Computed values

| Compound | Space group | Functional | E_form [eV/atom] |
|---|---|---|---|
| BaMg7Zn5 | Imm2 | r²SCAN | -0.1 |
| Ce2CoRu | Pmmn | r²SCAN | -0.4 |
| Ti3Pd3Pt2 | Pmmm | r²SCAN | -0.8 |
| TiCu2Zn3 | P4/mmm | r²SCAN | -0.2 |
| LaPtAg2 | Cmcm | r²SCAN | -0.6 |
| nickel thiogallate (NiGa2S4) | C2 | r²SCAN | -0.7 |
| Ca3PdAg | P2_1/c | r²SCAN | -0.4 |
| Sr2MnHfO6 | P4/mmm | r²SCAN+U | -3.1 |
| FeRh5In4 | P4/mmm | r²SCAN | -0.5 |
| Cd2SiS4 | I-42m | r²SCAN+rVV10 | -0.8 |
| PuPdP | P63/mmc | r²SCAN | -1.2 |
| NiPd12Pt3 | P4/mmm | r²SCAN | 0.0 |